Calculated properties

formula	method	calculated lower sheet's gap [eV]	calculated upper sheet's gap [eV]
CH/phosphorene bilayer	HSE06 with r2SCAN's spin-orbit shift	1.55	4.32